{"compound": "tetragonal YZr2Co3", "space_group": "P4/mmm, tetragonal", "method": "r2SCAN meta-GGA", "ρ × λ (worst axis) [×10⁻¹⁶ Ω m²]": 29.2, "transport spin polarisation [%]": 36}
{"compound": "trigonal diiron silicide", "space_group": "P-3m1, trigonal", "method": "r2SCAN meta-GGA", "number of 3d electrons per iron atom in filled states": 7.0, "occupied Fe 3d band center relative to the Fermi level [eV]": -2.37, "number of 3p electrons per silicon atom in filled states": 3.0, "occupied Si 3p band center relative to the Fermi level [eV]": -5.01}
{"compound": "orthorhombic Sr2ZnBiSb", "space_group": "Cmc21, orthorhombic", "method": "r2SCAN+rVV10", "absolute value of the nuclear quadrupole coupling constant of bismuth [MHz]": 491, "maximum bismuth nuclear quadrupole resonance (NQR) frequency [MHz]": 78.2, "electric field gradient Vzz at Sb [×10²¹ V/m²]": -17.8, "η of the EFG at Sb": 0.77, "absolute value of the nuclear quadrupole coupling constant of antimony [MHz]": 234, "maximum antimony nuclear quadrupole resonance (NQR) frequency [MHz]": 64.2}
{"compound": "NaHg2O2Cl", "space_group": "P6222", "method": "r2SCAN meta-GGA", "energy above the convex hull [meV/atom]": 0.0, "E_coh [eV/atom]": 2.47, "crystallographic density Dx [g/cm^3]": 6.87, "formation energy per atom including spin-orbit coupling [eV/atom]": -0.975}
{"compound": "KLiBe2F6", "space_group": "C2/c", "method": "r2SCAN meta-GGA", "average partial charge on potassium by Bader partitioning [e]": 0.90, "average partial charge on lithium by Bader partitioning [e]": 0.93, "average partial charge on beryllium by Bader partitioning [e]": 1.79, "average partial charge on fluorine by Bader partitioning [e]": -0.90}
{"compound": "Y2Zn2GeSi", "space_group": "Pmmn", "method": "r2SCAN meta-GGA", "partial DOS of Y 4d states at EF per eV and Y atom": 0.99, "partial DOS of Zn 3d states at EF per eV and Zn atom": 0.016, "partial DOS of Ge 4s states at EF per eV and Ge atom": 0.003, "partial DOS of Ge 4p states at EF per eV and Ge atom": 0.12, "partial DOS of Si 3p states at EF per eV and Si atom": 0.13}
{"compound": "Hf2Pt2InBi", "space_group": "I-42d", "method": "HSE06 hybrid DFT", "computed bandgap [eV]": 1.1}
{"compound": "orthorhombic K2LiVO4", "space_group": "Cmc21, orthorhombic", "method": "HSE06 hybrid DFT", "computed minimum direct energy gap [eV]": 5.63, "bandgap calculated with spin–orbit coupling (SOC) [eV]": 5.60}
{"compound": "tetragonal HoBi2O4Cl", "space_group": "P4/mmm, tetragonal", "method": "r2SCAN meta-GGA", "absolute value of the nuclear quadrupole coupling constant of oxygen [MHz]": 3.96, "maximum oxygen nuclear quadrupole resonance (NQR) frequency [MHz]": 1.05, "electric field gradient Vzz at Cl [×10²¹ V/m²]": 0.73, "η of the EFG at Cl": 0.00, "absolute value of the nuclear quadrupole coupling constant of chlorine [MHz]": 1.45, "maximum chlorine nuclear quadrupole resonance (NQR) frequency [MHz]": 0.725}
{"compound": "orthorhombic aluminum orthovanadate", "space_group": "Pnc2, orthorhombic", "method": "r2SCAN meta-GGA", "energy above the convex hull [meV/atom]": 60, "E_coh [eV/atom]": 6.07, "crystallographic density Dx [g/cm^3]": 4.27}
{"compound": "rhombohedral CdNi2TeO6", "space_group": "R3, rhombohedral", "method": "r2SCAN+U", "minimum Te–O interatomic distance [Å]": 1.93, "minimum Ni–O interatomic distance [Å]": 2.02, "minimum Cd–O interatomic distance [Å]": 2.18}
{"compound": "CaAgCl3", "space_group": "C2/m", "method": "r2SCAN+rVV10", "minimum Ag–Cl interatomic distance [Å]": 2.52, "minimum Ca–Cl interatomic distance [Å]": 2.71}